First-principles data

CdHgTe2 in P3m1, (11-20) surface, 9.2 Å film
functional: DFT-PBEsol
electron affinity χ: 4.1 eV

Cd2ZnS2Se in Imm2, (100) surface, 8.1 Å film
functional: DFT-PBEsol
electron affinity χ: 4.2 eV

B₂NP(11-20) slab in R3m, No. 160, 5.8 Å thick layer
functional: DFT (LDA)
electron affinity χ: 4.5 eV

Sn3GeS4Se4, sheet
functional: DFT-PBE
remark: doubtful
electron affinity χ: 5.6 eV

CsTlClI in P4mm, (110) surface, 10.3 Å film
functional: WC
electron affinity χ: 2.1 eV

Sr₃As₄(010) slab in Fdd2, No. 43, 13.3 Å thick layer
functional: DFT-PBEsol
electron affinity χ: 2.8 eV

1T-Sc₂CCl₂ in P-3m1, No. 164, 2D slab, thickness of 3 layers
functional: rVV10
electron affinity χ: 5.2 eV

SnSi₅(100) slab in I-4m2, No. 119, 7.9 Å layer with hydrogen surface passivation
functional: HSE06@PBE
electron affinity χ: 3.3 eV

BaScO₂I(100) slab in Cmcm, No. 63, 12.1 Å thick layer
functional: HSEsol
electron affinity χ: 4.2 eV

InS in P6₃/mmc, No. 194, 2D slab, thickness of 3 layers
functional: PBE+D3
electron affinity χ: 4.6 eV

rutile-type SiO₂(001) slab, 4.0 Å thick layer
functional: DFT-PBEsol
electron affinity χ: 5.0 eV
experiment: SiO2 (amorphous): electron affinity = 0.9 eV (300 K, approximate)

Al₄PAs₂Sb, (11-20) slab, thickness ≈ 8 Å, indices referred to the ordered cell
functional: PBE+D4
electron affinity χ: 4.3 eV

Ge₃N₄, (0001) slab, approx. thickness 8 Å, P instead of the outermost N
functional: DFT-PBE
electron affinity χ: 4.8 eV

In₃PSb₂(11-20) slab in P3m1, No. 156, 4.5 Å thick layer
functional: DFT-PBE
electron affinity χ: 3.4 eV

MgTiO₃, (0001) slab, approx. thickness 9 Å, Si instead of the outermost Ti
functional: LAK
electron affinity χ: 3.7 eV

Mg₅ZnO₆(100) slab in C2/m, No. 12, 12.7 Å thick layer
functional: vdW-DF2
electron affinity χ: 1.8 eV